First-principles data

Crystal & Symmetry & System & Method & Result \\
\hline
C15 HfZn2 & Fd-3m & +1.6% biaxial strain in the (001) plane, other dimensions held & DFT-PBEsol & c-axis resistivity scaling figure of merit (ρ0λ) 11.07 10⁻¹⁶ Ω m²; strain-induced change in total energy 7.022 meV per atom; mean in-plane stress (negative in compression) 4.267 GPa \\
MoRu5 & P-6m2 & - & DFT (r2SCAN) & c-axis resistivity scaling figure of merit (ρ0λ) 5.809 10⁻¹⁶ Ω m² \\
hcp Mg & P63/mmc & - & DFT-PBEsol & c-axis resistivity scaling figure of merit (ρ0λ) 9.015 10⁻¹⁶ Ω m² \\
B2 CoAl & - & +2% uniaxial strain along [001], other dimensions held & DFT-PBEsol & c-axis resistivity scaling figure of merit (ρ0λ) 13.99 10⁻¹⁶ Ω m²; strain-induced change in total energy 4.333 meV per atom; σ_uniaxial (tensile > 0) 5.646 GPa \\
B2 ZrRu & Pm-3m & +3% biaxial strain in the (001) plane, other dimensions held & DFT (r2SCAN) & c-axis resistivity scaling figure of merit (ρ0λ) 19.52 10⁻¹⁶ Ω m²; strain-induced change in total energy 42.06 meV per atom; mean in-plane stress (negative in compression) 12.26 GPa \\
Ni2Ga3 & P-3m1 & +1% biaxial strain in the (0001) plane & DFT-PBEsol & c-axis resistivity scaling figure of merit (ρ0λ) 17.56 10⁻¹⁶ Ω m²; mean in-plane stress (negative in compression) 2.750 GPa \\
NaAlSi & P4/nmm & - & DFT-PBEsol & c-axis resistivity scaling figure of merit (ρ0λ) 587.7 10⁻¹⁶ Ω m² \\
TaP & P-6m2 & - & DFT-PBEsol & c-axis resistivity scaling figure of merit (ρ0λ) 39.62 10⁻¹⁶ Ω m² \\